Within r²SCAN-D4/SMD//B3LYP-D4 with no outer waters, the aqueous half-reaction [TeO2(OH)4]²⁻ + 2 H⁺ + 2 e⁻ ⇌ [TeO2(OH)2]²⁻ + 2 H2O (remark: the same calculation in ωB97M-V/SMD missed its lab check; the method's mean absolute error on like measurements is 0.26 V) is found to have a standard redox potential (vs. SHE) of 0.75 V.
Within r²SCAN-D4//ωB97X-D3(BJ), the gas-phase dissociation AsCl2(NHtBu) → AsCl(NHtBu) + Cl (remark: not checked against measurements) is found to have a BDE at 0 K of 3.33 eV.